DFT results

[DFT-r2SCAN] Rh2MoO6 (P2): formation energy = -1.39 eV atom⁻¹
[r2SCAN+U] NiKF2 (P4/mmm): formation energy = -2.06 eV atom⁻¹